Computed values

Task: estimate the HSE06 result for BeHgS2 [R3m].
Answer: formation enthalpy -0.5 eV/atom

Task: estimate the LDA result for CaMg$_2$Te$_3$ [No. 71] (remark: doubtful: it includes the strain energy of another functional's geometry).
Answer: formation enthalpy -1.1 eV/atom

Q: What does PBEsol give for zinc pyroarsenate [No. 15]?
A: The formation enthalpy is -1.4 eV/atom.

Task: estimate the r²SCAN result for ordered Sn$_{0.25}$Si$_{0.5}$Ge$_{0.25}$ [No. 8].
Answer: formation enthalpy 0.1 eV/atom

Task: estimate the optB88-vdW result for ordered In$_{0.75}$Al$_{0.25}$Sb$_{0.5}$As$_{0.5}$ [No. 160] (remark: doubtful: it includes the strain energy of another functional's geometry).
Answer: formation enthalpy -0.2 eV/atom

Q: What does PBEsol give for NaLiMgS$_2$ [No. 156]?
A: The formation enthalpy is -1.3 eV/atom.

Task: estimate the r²SCAN result for Ti$_2$PtSi$_2$ [No. 127].
Answer: formation enthalpy -0.9 eV/atom

Task: estimate the optB88-vdW result for Mg$_2$PtAg [No. 47].
Answer: formation enthalpy -0.6 eV/atom

Q: What does r²SCAN give for Pd3RuSi8 [Pm-3m]?
A: The formation enthalpy is -0.2 eV/atom.

Task: estimate the r²SCAN result for NaK$_3$TiS$_4$ [No. 215].
Answer: formation enthalpy -1.3 eV/atom

Q: What does r2SCAN+D3(BJ) give for YHBr2 [P63/mmc]?
A: The formation enthalpy is -1.9 eV/atom.

Task: estimate the SCAN result for NbNi2 [Fd-3m].
Answer: formation enthalpy -0.2 eV/atom

Task: estimate the PET-OMat-S+D3(BJ) (machine-learned potential) result for LuGaTe$_3$ [No. 36].
Answer: formation enthalpy -0.8 eV/atom

Task: estimate the SevenNet-0 (machine-learned potential) result for AlBiO$_4$ [No. 152].
Answer: formation enthalpy -1.5 eV/atom

Q: What does r²SCAN give for Ba$_2$SrNa [No. 65]?
A: The formation enthalpy is 0.0 eV/atom.

Task: estimate the LDA result for ordered In$_{0.125}$Ga$_{0.875}$Sb [No. 160] (remark: doubtful: it includes the strain energy of another functional's geometry).
Answer: formation enthalpy -0.1 eV/atom